Calculated properties

Q: What does r2SCAN+rVV10 give for cleavage fracture on (0001) planes in ZrS2 in P-3m1 (1T, cut between planes spaced 2.97 Å apart, S on both fracture faces)?
A: The longitudinal stiffness coefficient C_nnnn along the plane normal n is 37 GPa.